According to vdW-DF-cx, a (010)-cut slab of K2NaGaAs2 (~7 Å thick) has a VBM depth below vacuum of 1.75 eV.
According to r²SCAN+SOC, ZrVS4 (space group #7) has a DOS near E_F (about ±0.4 eV) of 0.218 states/eV per atom, a highest spin magnetic moment among all atomic sites of 1.405 μ_B and a largest absolute orbital contribution to an atom's magnetic moment of 0.018 μ_B.
According to HSE06 hybrid DFT, BaIn (space group #63) (remark: doubtful: it includes the strain energy of another functional's geometry) has a formation energy from the elements of -0.51 eV atom⁻¹.
According to r²SCAN+D3(BJ)-ATM, HfVF6 (space group #225) has a highest spin magnetic moment among all atomic sites of 2.411 μ_B.